Computed values

Within GAM, a B-for-Zn substitution in rhombohedral MgSc4ZnO8 (R3m) (1/4 substitution) (remark: doubtful: it includes the strain energy of another functional's geometry) is found to have a substitution energy E_sub of 1.90 eV.

The (100) surface of tetragonal SnCdK2S4 (I-4, tetragonal) (14.5 Å film) was studied in DFT (LDA), where its electron affinity equals 3.81 eV.

Within DFT (LDA), O_{C} in trigonal CV2 (P-3m1, trigonal) (1 in 9) (remark: doubtful: it includes the strain energy of another functional's geometry) is found to have a substitution energy E_sub of -3.41 eV.

Neutral Vac_{Al} (site 1 of 3) in monoclinic Al3Sc4N7 (Cm, monoclinic) (42-atom cell) was studied in vdW-DF-cx, where its calculated largest energy gap near the Fermi level equals 0.669 eV and its calculated gap between the highest occupied and lowest unoccupied levels equals 0.000 eV.

Within MACE-MPA-0 (machine-learned potential), Ca2Zn3In (Cm) is found to have a G_VRH of 22.06 GPa, a Young's modulus E in the Hill approximation of 56.18 GPa, a Poisson's ratio (Voigt–Reuss–Hill average) of 0.273, a polycrystalline longitudinal elastic wave velocity vl of 3.864 km s⁻¹, a transverse sound velocity vt of the polycrystalline aggregate of 2.158 km s⁻¹ and a Debye temperature from elastic wave velocities of 252.1 K.

Pt substituting for W in hexagonal WSi2 (P6222) (1 in 9) was studied in DFT (LDA) (remark: doubtful: it includes the strain energy of another functional's geometry), where its substitution energy E_sub equals 2.08 eV.

Within HSE12s, the (001) surface of monoclinic W2P3 (C2/m, monoclinic) (7.6 Å film) is found to have a workfunction of 4.80 eV.

A thin film exposing the (101) face of CdO (about 10 Å thick) was studied in HISS, where its calculated smallest valence-to-conduction band gap at the same k-point equals 2.842 eV.

Within DFT (PBEsol), rhombohedral Zn4Be3Te7 (R3m, rhombohedral) is found to have a ΔEf of -0.35 eV/atom.

S_{O} (site 1 of 4) in monoclinic NiMgP2O7 (C2, monoclinic) (1 in 21) was studied in DFT (r2SCAN), where its total spin moment per cell equals 6 μB and its largest local magnetic moment (spin contribution) equals 1.739 μB.

Within hybrid DFT (HSE06), the (001) surface of Ta6Cr5Mn (Immm) (13.0 Å film) is found to have a calculated Eg of 0.00 eV.

Pb substituting for As in IrAs3 (Im-3) (1 in 24) was studied in optB88-vdW (remark: doubtful: it includes the strain energy of another functional's geometry), where its substitution energy E_sub equals 1.74 eV.